[optB88-vdW] monoclinic TiHfSi2 (P21/m, #11), (010)-oriented surface, 3.7 Å film (remark: doubtful: it includes the strain energy of another functional's geometry): E_surf = 2.01 J/m^2
[WC] layered hexagonal AlN (P63/mmc), (10-10) surface, 5.7 Å film (remark: doubtful: it includes the strain energy of another functional's geometry): E_surf = 1.99 J/m^2
[GGA-PBE] rock-salt LaSe, (110)-oriented surface, 10.6 Å film (remark: doubtful: it includes the strain energy of another functional's geometry): E_surf = 0.83 J/m^2
[SevenNet-l3i5 (machine-learned potential)] trigonal ZnMnOTe (P3m1, #156), (11-20)-oriented surface, 3.9 Å film: E_surf = 0.04 J/m^2
[GGA-PBE] tetragonal Mo5As4 (I4/m, #87), (110)-oriented surface, 13.5 Å film (remark: doubtful: it includes the strain energy of another functional's geometry): E_surf = 0.95 J/m^2
[GGA-PBEsol] trigonal Sc2O3 (P-3m1, #164), (0001)-oriented surface, 11.1 Å film: E_surf = 0.61 J/m^2
[GGA-PBE] tetragonal Ti4CN (I-4m2, #119), (100)-oriented surface, 8.3 Å film (remark: doubtful: it includes the strain energy of another functional's geometry): E_surf = 1.93 J/m^2
[GGA-PBEsol] rhombohedral Sn2SeTe (R-3m, #166), (11-20)-oriented surface, 6.5 Å film: E_surf = 0.51 J/m^2
[SevenNet-l3i5 (machine-learned potential)] orthorhombic Al3Ni3Zr2Hf (Amm2, #38), (010)-oriented surface, 11.8 Å film: E_surf = 1.69 J/m^2
[r2SCAN+SOC] TiMoN2 (P-3m1), (10-10) surface, 12.3 Å film (remark: doubtful: it includes the strain energy of another functional's geometry): E_surf = 1.55 J/m^2
[MACE-MPA-0 (machine-learned potential)] orthorhombic Mo2C, (010)-oriented surface, 9.1 Å film: E_surf = 2.95 J/m^2
[PET-OMat-S (machine-learned potential)] marcasite-type RuSb2, (100)-oriented surface, 9.0 Å film: E_surf = 1.54 J/m^2
[GGA-PBEsol] NiAs-type CrSb (P63/mmc, #194), (10-10)-oriented surface, 6.8 Å film: E_surf = 1.19 J/m^2
[GGA-PBEsol] orthorhombic Nb2O5 (Pmmn, #59), (010)-oriented surface, 12.9 Å film: E_surf = 0.71 J/m^2
[PBEsol+SOC] hexagonal In (P63/mmc, #194), (0001)-oriented surface, 5.4 Å film (remark: doubtful: it includes the strain energy of another functional's geometry): E_surf = 0.44 J/m^2 [observed: In (phase not stated): mean surface energy 0.674 J/m² (high temperature, printed temperature unit doubtful)]
[WC] hexagonal Ti2Zr (P6/mmm, #191), (10-10)-oriented surface, 8.1 Å film (remark: doubtful: it includes the strain energy of another functional's geometry): E_surf = 2.22 J/m^2
[LDA] α-cristobalite-like CO2 (P41212, #92), (001)-oriented surface, 16.9 Å film (remark: doubtful: it includes the strain energy of another functional's geometry): E_surf = -0.13 J/m^2
[EAM (force field)] Co (Fm-3m), (110) surface, 5.0 Å film: E_surf = 2.98 J/m^2 [observed: Co (Fm-3m): mean surface energy 1.95 J/m² (solid-vapour, near melting point)]
[vdW-DF-C09] orthorhombic NiSi (Pmmn, #59), (100)-oriented surface, 7.4 Å film (remark: doubtful: it includes the strain energy of another functional's geometry): E_surf = 2.15 J/m^2
[GGA-PBEsol] orthorhombic NbTiSi4 (F222, #22), (110)-oriented surface, 4.1 Å film: E_surf = 2.32 J/m^2
[WC] monoclinic TiZrO4 (P21/m, #11), (010)-oriented surface, 7.2 Å film (remark: doubtful: it includes the strain energy of another functional's geometry): E_surf = 0.85 J/m^2
[SevenNet-l3i5 (machine-learned potential)] tetragonal PtS, (101)-oriented surface, 18.1 Å film: E_surf = 0.65 J/m^2
[GGA-PBE] hexagonal CuAl (P-6m2, #187), (11-20)-oriented surface, 8.3 Å film (remark: doubtful: it includes the strain energy of another functional's geometry): E_surf = 1.11 J/m^2
[PBE+D3] beta-Sn3N4 (P63/m), (0001) surface, 6.9 Å film (remark: doubtful: it includes the strain energy of another functional's geometry): E_surf = 1.65 J/m^2
[LDA] orthorhombic NbTiB2 (Amm2, #38), (010)-oriented surface, 6.6 Å film (remark: doubtful: it includes the strain energy of another functional's geometry): E_surf = 4.06 J/m^2
[PET-OMat-S (machine-learned potential)] trigonal Zn2HgMgS4 (P3m1, #156), (11-20)-oriented surface, 7.8 Å film: E_surf = 0.31 J/m^2
[PET-OMAD-S (machine-learned potential)] cubic SnTi3 (Pm-3m, #221), (111)-oriented surface, 9.6 Å film: E_surf = 1.52 J/m^2
[PET-MAD-S 1.6 (machine-learned potential)] rhombohedral NbZrC2 (R-3m, #166), (10-10)-oriented surface, 4.6 Å film: E_surf = 3.73 J/m^2
[MACE-MPA-0 (machine-learned potential)] orthorhombic FeB4, (010)-oriented surface, 10.5 Å film: E_surf = 3.07 J/m^2
[LDA] rhombohedral Al5PAs3Sb (R3m, #160), (11-20)-oriented surface, 4.1 Å film (remark: doubtful: it includes the strain energy of another functional's geometry): E_surf = 0.69 J/m^2
[r²SCAN] Al3As2Sb (P3m1), (11-20) surface, 8.3 Å film: E_surf = 0.70 J/m^2
[GGA-PBE] rhombohedral ZnMgO2 (R-3m, #166), (11-20)-oriented surface, 4.6 Å film: E_surf = 1.87 J/m^2